DFT results

Task: estimate the rev-vdW-DF2 result for AlI3 adsorbate on D0₂₃-type ZrAl3(110), Al termination (remark: some starts fell apart, so it may be short-lived).
Answer: nearest surface Zr distance from adsorbate Al 2.80 Å, d_min(Al_ads-Al_surf) 2.92 Å, nearest surface Al distance from adsorbate I 2.79 Å and longest Al-I bond length in the adsorbate 2.79 Å